Calculated properties

Calculations on the reaction Ru(dmpd)2* → Ru(CH3C(CH)CHC(CH2)CH3)(dmpd)* + H* on Ru(0001) precovered with 1.3 dmpd per nm² (1.59 nm² cell, dmpd: 2,4-dimethylpentadienyl) with r2SCAN+rVV10//rev-vdW-DF2 (remark: the same calculation in rev-vdW-DF2 missed its lab check on clean surfaces' barriers) yield an energy barrier for the surface reaction from the adsorbed initial state of 0.31 eV and a ΔΔE_TS (covered − clean, each vs. gas phase) of 0.66 eV.

Calculations on CHOH(ads) → HCO(ads) + H(ads) on the Ir(100) surface with RPBE//rev-vdW-DF2 yield an energy barrier for the surface reaction from the adsorbed initial state of 0.46 eV.

Calculations on N$_2$H$_4$* → NH$_2$NH* + H* on Mo(321) precovered with 6.3 I/nm² (cell cross-section 1.11 nm^2) with optB88-vdW//rev-vdW-DF2 (remark: the same calculation in rev-vdW-DF2 missed its lab check on clean surfaces' barriers; the barrier may be too high, as the path starts above the reactants' lowest state) yield an energy barrier for the surface reaction from the adsorbed initial state of 0.79 eV, an activation energy of the reverse reaction from the separately adsorbed products of 1.46 eV and a ΔΔE_TS (covered − clean, each vs. gas phase) of 0.52 eV.

With r2SCAN+rVV10//rev-vdW-DF2, we obtain for the formation of Rh(acac)* and acac* from Rh(acac)2* on Rh(100) (acac: acetylacetonate) (remark: the same calculation in rev-vdW-DF2 missed its lab check; DFT didn't follow the whole path) an energy barrier for the surface reaction from the adsorbed initial state of 0.78 eV.

With optB88-vdW//rev-vdW-DF2, we obtain for CH3CCHCCH2(a) → CH3CCHCCH(a) + H(a) on the Al-terminated (10-11) face of Ni2Al3 (remark: the same calculation in rev-vdW-DF2 missed its lab check) an energy barrier for the surface reaction from the adsorbed initial state of 1.14 eV.

Calculations on the reaction Ti(CH3CH(CH3)O)* → Ti(CH3CH(CH2)O)* + H* on Si/Ti-terminated C54-TiSi2(131) (axes a < b < c) with rev-vdW-DF2 (remark: this method missed its lab check; the barrier may be too low, as DFT didn't follow the whole path) yield an energy barrier for the surface reaction from the adsorbed initial state of 0.60 eV.

Calculations on Zr(C2H4)F3* splitting into ZrF3* and C2H4* on the (110) facet of D0₂₃-ZrAl3, Al-terminated with r2SCAN+rVV10//rev-vdW-DF2 (remark: the same calculation in rev-vdW-DF2 missed its lab check; the saddle has no imaginary mode on a rigid slab) yield an energy barrier for the surface reaction from the adsorbed initial state of 1.32 eV.

With RPBE//rev-vdW-DF2, we obtain for Al(CH3)F(a) → Al(CH3)(a) + F(a) on the Al-terminated (100) face of NiAl an energy barrier for the surface reaction from the adsorbed initial state of 0.33 eV.

With optB88-vdW//rev-vdW-DF2, we obtain for the reaction Co(tmeda)Cl2* → Co(tmeda)Cl* + Cl* on Si-terminated CoSi2(111) precovered with 6.1 Co per nm² (1.49 nm² cell, tmeda: tetramethylethylenediamine) (remark: the same calculation in rev-vdW-DF2 missed its lab check on clean surfaces' barriers; an adsorbed state may be short-lived; the saddle has no imaginary mode on a rigid slab) an energy barrier for the surface reaction from the adsorbed initial state of 0.01 eV.

With r2SCAN+rVV10//rev-vdW-DF2, we obtain for the reaction Ru(chd)(CO)3* → Ru(cyclo[CH2CHCHCHCHCH])(CO)3* + H* on Al-terminated RuAl(100) precovered with 14.9 Al per nm² (1.61 nm² cell, chd: 1,3-cyclohexadiene) (remark: the same calculation in rev-vdW-DF2 missed its lab check on clean surfaces' barriers; the surface itself rearranges; the layer is metastable) an energy barrier for the surface reaction from the adsorbed initial state of 1.78 eV.

Calculations on the surface reaction CH3CH(CH3)CH3* → CH3CH(CH2)CH3* + H* over η2-CuAl(001) (Al/Cu termination, b < c < a setting) with r2SCAN+rVV10//rev-vdW-DF2 (remark: the same calculation in rev-vdW-DF2 missed its lab check) yield an energy barrier for the surface reaction from the adsorbed initial state of 1.44 eV and a transition-state energy relative to the gas-phase reactant of 1.03 eV.